Calculated properties

PBEsol gives double perovskite Ba2CdWO6 (at p = 3 GPa) a computed Eg of 3.00 eV.
HSE06 predicts that BeHg3STe3 in Amm2 has a computed Eg of 0.50 eV.